MoBO₃ (space group R3̄c, rhombohedral) by PBE0 => max. atomic moment 1.77 Bohr magnetons, saturation magnetic polarisation J_s 0.00 T, energy gain of the FM state over the most stable alternative spin configuration -26 meV per magnetic atom